Calculated properties

Task: estimate the transition-state theory on ωB97M-V//r2SCAN+rVV10 with a CCSD(T) cluster correction result for the reaction O-H* + O-Sb(NMe2)2* → (O)2Sb(NMe2)* + HNMe2 (later ligand exchange; following O-H* + Sb(NMe2)3 → O-Sb(NMe2)2* + HNMe2; the grafted Sb is bonded to one O of the surface) on amorphous SiO2 with 4.1 OH per nm² (1.45 nm² cell) (remark: r2SCAN+rVV10 missed its lab check on barriers; may be largely strain; one patch of a glass that a learned potential made; the products lie above the transition state).
Answer: log10(k/s⁻¹) at 100 °C 9.2, log10(k/s⁻¹) at 200 °C 9.8, log10(k/s⁻¹) at 300 °C 10.2 and log10(k/s⁻¹) at 400 °C 10.5

Task: estimate the transition-state theory on rev-vdW-DF2//r2SCAN+rVV10 result for the etch step (*Ge)2(*GeCl)GeCl + H2O(g) → (*Ge)2GeCl(OH) + *GeHCl (H2O breaking the Ge-Ge dimer bond) on Ge(100)-(2×1), with one Cl on each dimer atom (1.28 nm² cell) (remark: r2SCAN+rVV10 missed its lab check on barriers).
Answer: base-10 logarithm of the first-order rate constant in s⁻¹ for reaction of the adsorbed reactant at 25 °C -9.0, base-10 logarithm of the first-order rate constant in s⁻¹ for reaction of the adsorbed reactant at 250 °C 0.0 and base-10 logarithm of the first-order rate constant in s⁻¹ for reaction of the adsorbed reactant at 600 °C 4.7

Task: estimate the transition-state theory on r2SCAN+rVV10 result for the etch step (*N)SnF3 + HF(g) → *NH + SnF4(g) (HF breaking the last Sn-N back bond; once the site has reacted with 2 HF; Sn in place of the reacting Si atom; the site also has a dative bond to *NH; the site also has a dative bond to *NH2) on NH2/NH-terminated β-Si3N4(0001) (6.0 NH2/nm², 6.0 NH/nm²) (computational cell spanning 1.50 nm² in the surface plane) (remark: this method missed its lab check on barriers; the products lie above the transition state).
Answer: base-10 logarithm of the first-order rate constant in s⁻¹ for reaction of the adsorbed reactant at 25 °C -8.4, base-10 logarithm of the first-order rate constant in s⁻¹ for reaction of the adsorbed reactant at 250 °C 0.7 and base-10 logarithm of the first-order rate constant in s⁻¹ for reaction of the adsorbed reactant at 600 °C 5.5

Task: estimate the transition-state theory on rev-vdW-DF2//r2SCAN+rVV10 result for the reaction O-H* + O-SiH(NMe2)2* → (O)2SiH(NMe2)* + HNMe2 (later ligand exchange; following O-H* + SiH(NMe2)3 → O-SiH(NMe2)2* + HNMe2; the grafted Si is bonded to one O of the surface) on hydroxylated HfO2(001) of the monoclinic phase, with 7.6 bridging OH groups per nm² (calculated in a cell of 1.06 square nanometers) (remark: r2SCAN+rVV10 missed its lab check on barriers; a higher saddle may lie on the way; a lower path may exist; the products lie above the transition state).
Answer: log10 of the barrier-crossing rate constant (k in s⁻¹) at 100 °C 1.3, log10 of the barrier-crossing rate constant (k in s⁻¹) at 200 °C 3.7, log10 of the barrier-crossing rate constant (k in s⁻¹) at 300 °C 5.2 and log10 of the barrier-crossing rate constant (k in s⁻¹) at 400 °C 6.3

Q: What does transition-state theory on r2SCAN+rVV10 give for the etch step (*Si)2(*SiCl)SiCl + H2O(g) → (*Si)2SiCl(OH) + *SiHCl (H2O breaking the Si-Si dimer bond) on Cl/Si(100)-(2×1) with Cl-Si-Si-Cl dimers (computational cell spanning 1.18 nm² in the surface plane) (remark: this method missed its lab check on barriers)?
A: The base-10 logarithm of the first-order rate constant in s⁻¹ for reaction of the adsorbed reactant at 25 °C is -12.1, the base-10 logarithm of the first-order rate constant in s⁻¹ for reaction of the adsorbed reactant at 250 °C is -1.7 and the base-10 logarithm of the first-order rate constant in s⁻¹ for reaction of the adsorbed reactant at 600 °C is 3.9.

Q: What does transition-state theory on HSE06-D3(BJ)//r2SCAN+rVV10 give for the reaction SiH3CH3(g) → SiH2CH3* + H* (dissociative adsorption; SiH2CH3 goes to the P atom and H to the Ge atom) at the two atoms of one dimer (bare Ge and bare P) on clean Ge(001)-(2×1) (cell cross-section 2.56 nm² parallel to the surface) (remark: r2SCAN+rVV10 missed its lab check on barriers)?
A: The log₁₀ of the first-order rate constant for reaction from the adsorbed state, in s⁻¹, at 300 °C is 8.7, the log₁₀ of the first-order rate constant for reaction from the adsorbed state, in s⁻¹, at 400 °C is 9.2 and the log₁₀ of the first-order rate constant for reaction from the adsorbed state, in s⁻¹, at 500 °C is 9.5.

Task: estimate the transition-state theory on rev-vdW-DF2//r2SCAN+rVV10 result for the reaction N-H* + SiCl4 → N-SiCl3* + HCl (first ligand exchange) on AlN(10-10) with Al-NH2 and N-H surface groups, one on each top Al and N atom (cell cross-section 0.93 nm² parallel to the surface) (remark: r2SCAN+rVV10 missed its lab check on barriers; the products lie above the transition state; the saddle may be that of another motion).
Answer: log₁₀ of the first-order rate constant for reaction from the adsorbed state, in s⁻¹, at 300 °C 8.6 and log₁₀ of the first-order rate constant for reaction from the adsorbed state, in s⁻¹, at 400 °C 9.2